Simulation summary

1. Cs2Nb3O5Cl7 (space group C2/c): r2SCAN+rVV10 B_0 35 GPa
2. RbLuFeO3 (space group Cmcm): r2SCAN+U effective mass of electrons along the crystallographic c axis 0.53 mₑ, m_e* along a 0.59 mₑ, effective mass of electrons along the crystallographic b axis 0.60 mₑ
3. Ca5Ag5Zn2 (space group C2/m): DFT (r2SCAN) ε_2 at 0.5 eV excluding the intraband (Drude) term 95, ε_2 at 0.75 eV excluding the intraband (Drude) term 52, ε_2 at 1 eV excluding the intraband (Drude) term 32, ε_2 at 1.25 eV excluding the intraband (Drude) term 22, ε_2 at 1.5 eV excluding the intraband (Drude) term 14, ε_2 at 2 eV excluding the intraband (Drude) term 8.6
4. Tl2PdSe2 (space group Pbam): r2SCAN+rVV10 enthalpy of formation -0.43 eV/atom
5. Pd2ZnAl (space group P4/mmm): DFT (r2SCAN) principal EFG component V_zz at the Pd site 0.43 ×10²¹ V/m², Pd quadrupolar asymmetry parameter η_Q 0.00, magnitude of the Pd quadrupole coupling constant 6.90 MHz, position of the highest-frequency peak in the palladium NQR spectrum 2.07 MHz, principal EFG component V_zz at the Zn site -0.53 ×10²¹ V/m², Zn quadrupolar asymmetry parameter η_Q 0.00
6. Rb2Hg2PdCl8 (space group C2/m): r2SCAN+rVV10 shear modulus G 9.4 GPa, Young's modulus E 24.2 GPa, Poisson ratio (ν) 0.28, mass per unit volume 4.58 g/cc, B 18.3 GPa, A^U 0.51
7. Y4CuSe3 (space group Cmmm): DFT (r2SCAN) enthalpy of formation -1.58 eV/atom
8. LaAuSnTe3 (space group Cmcm): r2SCAN+rVV10 enthalpy of formation -0.81 eV/atom